Q: What does TASK give for an O vacancy near the interface of amorphous SiO2 on amorphous InGaZnO4 (model 2) (3.4 Å into the amorphous InGaZnO4 from interface 2) (remark: one site in one model; a metastable level in HSE06; the same calculation in HSE06 missed its lab check)?
A: The transition level above valence band of amorphous InGaZnO4 (+1/0) is 1.23 eV.

Task: estimate the DFT (r2SCAN) result for oxygen-vacancy–sulfur complex near the interface of an amorphous Al2O3 film on amorphous InGaZnO4 (within non-crystalline Al2O3, 0.4 Å from interface no. 2) (remark: one site in one model; one charge is only metastable; the glass itself may hold the carrier; includes a wider rearrangement of the stack; the same calculation in HSE06 missed its lab check).
Answer: transition level above valence band of amorphous InGaZnO4 (+2/0) 1.72 eV